Computed values

DFT (PBE) gives ZnPdBe4 (F-43m) a density of states within about 0.2 eV of the Fermi level of 0.170 states/eV per atom. r²SCAN+rVV10 gives Nb2TaZrN4 (P-6m2) (-3% [0001] uniaxial strain) a density of states within about 0.2 eV of the Fermi level of 0.248 states/eV per atom. SCAN gives Au3Pd (Pm-3m) (at the lattice parameters of NiAu3) a density of states within about 0.2 eV of the Fermi level of 0.315 states/eV per atom. DFT (PBEsol) gives GaBBi2 (P3m1) a density of states within about 0.2 eV of the Fermi level of 0.235 states/eV per atom and a mean Fermi velocity of 4.296 10⁵ m/s. revPBE predicts that Bi2VSr (I4/mmm) has a density of states within about 0.2 eV of the Fermi level of 0.448 states/eV per atom, a spin polarisation near the Fermi level of 68.67 % and a largest spin moment on one atom of 2.872 μB. DFT (LDA) gives AgMo (P4/mmm) (+1.2% biaxial strain parallel to (001)) a density of states within about 0.2 eV of the Fermi level of 0.671 states/eV per atom, a mean Fermi velocity of 6.042 10⁵ m/s and a mean in-plane stress, positive in tension of 4.565 GPa. RPBE predicts that zinc-blende gallium bismuthide has a density of states within about 0.2 eV of the Fermi level of 0.118 states/eV per atom. DFT (r2SCAN) gives a sheet of PtMoSe4 a density of states within about 0.2 eV of the Fermi level of 0.760 states/eV per atom. DFT (PBE) predicts that CdCu3O4 (P3m1) has a density of states within about 0.2 eV of the Fermi level of 0.985 states/eV per atom, a spin polarisation near the Fermi level of -20.21 % and a largest spin moment on one atom of 0.356 μB. DFT (LDA) gives ScIn2P2Bi (P-6m2) a density of states within about 0.2 eV of the Fermi level of 0.574 states/eV per atom. DFT (LDA) gives IrWO6 (P4/mmm) (-1% biaxial strain parallel to (100)) a density of states within about 0.2 eV of the Fermi level of 0.389 states/eV per atom. rSCAN gives a freestanding sheet of VSSe a density of states within about 0.2 eV of the Fermi level of 0.355 states/eV per atom, a spin polarisation near the Fermi level of 35.14 % and a largest spin moment on one atom of 1.068 μB.